DFT results

- hexagonal dititanium nitride (Ti2N) (P63/mmc): SevenNet-0 (machine-learned potential) elastic constant C44 36.37 GPa, Poisson's ratio (Hill average) 0.299, longitudinal speed of sound in a polycrystal 6.920 km/s, transverse speed of sound in a polycrystal 3.703 km/s, elastic Debye temperature 539.8 K
- rhombohedral Au5In (R32): PET-MAD-S 1.6 (machine-learned potential) elastic constant C44 19.38 GPa, Poisson's ratio (Hill average) 0.416, longitudinal speed of sound in a polycrystal 2.797 km/s, transverse speed of sound in a polycrystal 1.063 km/s, elastic Debye temperature 135.9 K